Calculated properties

## triclinic CrZnPO$_{5}$ (P$\bar{1}$), neutral vacancy on the Zn sublattice, 32 atoms/cell
DFT (PBEsol) results
calculated width of the largest electronic gap close to E$_{F}$: 1.059 eV
calculated HOMO-LUMO gap: 0.062 eV

## zircon gadolinium orthovanadate, Pb-for-vanadium substitution, 1 of 6 replaced
r2SCAN meta-GGA results
calculated width of the largest electronic gap close to E$_{F}$: 2.984 eV
calculated HOMO-LUMO gap: 0.000 eV

## As$_{2}$S$_{2}$Se, Zn-for-As substitution (site 2 of 2) in a sheet, 1 of 8 replaced
HSE06 hybrid DFT results
calculated width of the largest electronic gap close to E$_{F}$: 1.913 eV
calculated HOMO-LUMO gap: 0.777 eV
net magnetic moment of the simulation cell (spin only): 1 Bohr magnetons
highest spin moment of any atom: 0.227 Bohr magnetons

## monoclinic ordered Hf$_{0.5}$Zr$_{0.5}$S$_{2}$ (C2/c), neutral interstitial S, 36 atoms/cell
HSE06+D3(BJ) results
calculated width of the largest electronic gap close to E$_{F}$: 1.814 eV
calculated HOMO-LUMO gap: 1.814 eV